Task: estimate the r2SCAN+rVV10 result for non-crystalline Ga0.05Ge0.11As0.25Te0.59 (remark: a learned potential made the glass).
Answer: volumetric mass density 5.331 g cm⁻³, Young's modulus (Y) 21.4 GPa, mean coordination number (MCN) 2.68, average bond distance 2.644 Å and formation energy per atom 0.0422 eV atom⁻¹

Task: estimate the r2SCAN+rVV10 result for non-crystalline Hf0.79Te0.21O2 (remark: a learned potential made the glass).
Answer: volumetric mass density 8.300 g cm⁻³, Young's modulus (Y) 114 GPa, mean cationic coordination number ⟨CN⟩ 5.85, average bond distance 2.085 Å and formation energy per atom -3.16 eV atom⁻¹

Q: What does r2SCAN meta-GGA give for a-Ta0.62Nb0.23Pd0.07B0.08 (remark: a learned potential made the glass)?
A: The volumetric mass density is 13.58 g cm⁻³, the mean coordination number (MCN) is 12.4, the average bond distance is 2.930 Å and the formation energy per atom is 0.0389 eV atom⁻¹.

Task: estimate the r2SCAN+rVV10 result for non-crystalline Hf0.62Al0.38O1.81 (remark: a learned potential made the glass).
Answer: volumetric mass density 7.561 g cm⁻³, Young's modulus (Y) 149 GPa, mean cationic coordination number ⟨CN⟩ 5.70, average bond distance 2.015 Å and formation energy per atom -3.55 eV atom⁻¹

Q: What does r2SCAN+rVV10 give for non-crystalline Ti0.53Ta0.37Al0.1O2.135 (remark: a learned potential made the glass)?
A: The volumetric mass density is 5.477 g cm⁻³, the Young's modulus (Y) is 100 GPa, the mean cationic coordination number ⟨CN⟩ is 5.46, the average bond distance is 1.926 Å and the formation energy per atom is -3.16 eV atom⁻¹.

Task: estimate the r2SCAN+rVV10 result for amorphous La46Hf44Ta10 oxide (remark: a learned potential made the glass).
Answer: volumetric mass density 7.730 g cm⁻³, Young's modulus (Y) 104 GPa, mean cationic coordination number ⟨CN⟩ 6.60, average bond distance 2.294 Å and formation energy per atom -3.70 eV atom⁻¹

Q: What does r2SCAN+rVV10 give for non-crystalline As0.48Te0.12Se0.4 (remark: a learned potential made the glass)?
A: The volumetric mass density is 4.675 g cm⁻³, the Young's modulus (Y) is 16.4 GPa, the mean coordination number (MCN) is 2.49, the average bond distance is 2.482 Å and the formation energy per atom is 0.0201 eV atom⁻¹.

Q: What does r2SCAN+rVV10 give for non-crystalline Hf0.63Al0.21La0.08Zr0.08O1.855 (remark: a learned potential made the glass)?
A: The volumetric mass density is 7.879 g cm⁻³, the Young's modulus (Y) is 134 GPa, the mean cationic coordination number ⟨CN⟩ is 6.17, the average bond distance is 2.104 Å and the formation energy per atom is -3.64 eV atom⁻¹.

Q: What does r2SCAN+rVV10 give for non-crystalline Hf0.77Al0.15Mg0.08O1.845 (remark: a learned potential made the glass)?
A: The volumetric mass density is 8.468 g cm⁻³, the Young's modulus (Y) is 149 GPa, the mean cationic coordination number ⟨CN⟩ is 6.06, the average bond distance is 2.069 Å and the formation energy per atom is -3.61 eV atom⁻¹.

Q: What does r2SCAN+rVV10 give for non-crystalline Ge0.22As0.43Te0.35 (remark: a learned potential made the glass)?
A: The volumetric mass density is 5.251 g cm⁻³, the Young's modulus (Y) is 26.4 GPa, the mean coordination number (MCN) is 2.87, the average bond distance is 2.574 Å and the formation energy per atom is 0.0849 eV atom⁻¹.

Task: estimate the r2SCAN+rVV10 result for amorphous Al68Si27P5 oxide (remark: a learned potential made the glass).
Answer: volumetric mass density 2.775 g cm⁻³, Young's modulus (Y) 105 GPa, mean cationic coordination number ⟨CN⟩ 4.28, average bond distance 1.743 Å and formation energy per atom -3.07 eV atom⁻¹

Q: What does r2SCAN+rVV10 give for non-crystalline Hf0.74Y0.15Ti0.11O1.925 (remark: a learned potential made the glass)?
A: The volumetric mass density is 8.379 g cm⁻³, the Young's modulus (Y) is 145 GPa, the mean cationic coordination number ⟨CN⟩ is 6.40, the average bond distance is 2.123 Å and the formation energy per atom is -3.72 eV atom⁻¹.

Task: estimate the r2SCAN meta-GGA result for a-Co0.71Sc0.1B0.19 (remark: a learned potential made the glass).
Answer: volumetric mass density 7.397 g cm⁻³, average bond distance 2.477 Å and formation energy per atom -0.0512 eV atom⁻¹

Q: What does r2SCAN+rVV10 give for non-crystalline Si0.41Zr0.24Al0.18La0.17O1.825 (remark: a learned potential made the glass)?
A: The volumetric mass density is 3.940 g cm⁻³, the Young's modulus (Y) is 88.2 GPa, the mean cationic coordination number ⟨CN⟩ is 5.03, the average bond distance is 2.001 Å and the formation energy per atom is -3.31 eV atom⁻¹.

Task: estimate the r2SCAN meta-GGA result for a-Co0.75B0.13P0.12 (remark: a learned potential made the glass).
Answer: volumetric mass density 8.054 g cm⁻³, mean coordination number (MCN) 11.9, average bond distance 2.424 Å and formation energy per atom -0.0562 eV atom⁻¹

Task: estimate the r2SCAN+rVV10 result for non-crystalline HfSiOxNy (Hf:Si = 79:21, O:N = 93:7) (remark: a learned potential made the glass).
Answer: volumetric mass density 8.045 g cm⁻³, Young's modulus (Y) 144 GPa, mean cationic coordination number ⟨CN⟩ 5.79, average bond distance 2.039 Å and formation energy per atom -3.40 eV atom⁻¹